Simulation summary

Ti:Hf₀.₅Zr₀.₅O₂ in the antipolar Pbca phase, 6.25 cation% Ti, on a (001) polar-phase template at +1% epitaxial strain, in its own energetically favored orientation, one Hf₁₅Zr₁₅Ti₂O₆₄ quasirandom configuration; r²SCAN+rVV10; mean Bader charge of Ti 2.35 e; mean Bader charge of Hf 2.73 e; mean Bader charge of Zr 2.69 e; mean Bader charge of O -1.34 e